Computed values

1. RbK2Pt8 (P63/mmc), (0001) surface, another cut: r2SCAN surface energy 1.0 J m⁻²
2. ZnGaPS (Pmn2_1): r2SCAN crystal density 4.11 g/cm³, decomposition energy (negative if stable) 33 meV atom⁻¹, E_coh 3.38 eV/atom
3. La4NiBi3S (R3m): r²SCAN+rVV10 crystal density 7.83 g/cm³, decomposition energy (negative if stable) 85 meV atom⁻¹, E_coh 4.95 eV/atom, density of states at the Fermi level 0.29 per eV per atom
4. ZrAsP (C2/m): r2SCAN cell volume per atom 19 Å3/atom
5. Mg7MnO8 (Fm-3m), (100) surface: r²SCAN+U surface energy 1.0 J m⁻²
6. La2NH3 (I-42d): HSE06 computed E_gap 2.7 eV
7. Ga4NbO8 (C2/m): r2SCAN crystal density 5.56 g/cm³, decomposition energy (negative if stable) 32 meV atom⁻¹, E_coh 5.34 eV/atom
8. Cs2MgSiTe4 (P2/c): r²SCAN+rVV10 net spin moment 0.0 μ_B/atom
9. Li2CaLuMgAlN4 (P2_1/m): r2SCAN net spin moment 0.0 μ_B/atom
10. AlB3C3 (P6_322): r2SCAN shear modulus G 118 GPa, elastic modulus 294 GPa
11. TlNdSe2 (R-3m), neutral Se monovacancy: r2SCAN (remark: 4f moments left out) vacancy-induced change in total magnetic moment 0.00 Bohr magnetons
12. Mg7Zn3Ni5O15 (P1): HSE06 cell volume per atom 9 Å3/atom
13. Ti2W3N6 (P6_3/mcm): r2SCAN crystal density 10.71 g/cm³, decomposition energy (negative if stable) -21 meV atom⁻¹, E_coh 6.70 eV/atom, density of states at the Fermi level 0.11 per eV per atom
14. Mg18Ni8ZnGaSb8Te12 (Pm): r²SCAN+rVV10 cell volume per atom 22 Å3/atom
15. germanium monotelluride (GeTe) (Pca2_1): r²SCAN+D4 layer exfoliation energy 18.5 meV/Å²
16. HfTaO3N (P2_1/c): HSE06 net spin moment 0.0 μ_B/atom
17. RuPdZnTe (P-4m2): r2SCAN bulk elastic modulus 37 GPa
18. Ca4Ga2PaTaO12 (P-1): HSE06 computed smallest direct band-gap energy Eg,dir 5.35 eV, bandgap calculated with spin–orbit coupling (SOC) 5.06 eV
19. Cu2GaAlTe4 (I-4): HSEsol formation energy -0.4 eV/atom
20. CuBe2AlTe4 (I-4): r²SCAN+rVV10 cell volume per atom 25 Å3/atom
21. CsCl-type ruthenium monosilicide (Pm-3m): r²SCANh formation energy -0.8 eV/atom; vs expt.: RuSi (phase not stated): formation enthalpy = -84.5 kJ/mol (298 K)
22. Pb3Sc4O12 (R3): r2SCAN formation energy -2.4 eV/atom
23. MgCdS2 (R32): HSE06 computed smallest direct band-gap energy Eg,dir 3.08 eV, bandgap calculated with spin–orbit coupling (SOC) 3.07 eV, crystal density 2.81 g/cm³, decomposition energy (negative if stable) 91 meV atom⁻¹
24. LiP3H2 (Pc): r2SCAN computed E_gap 2.0 eV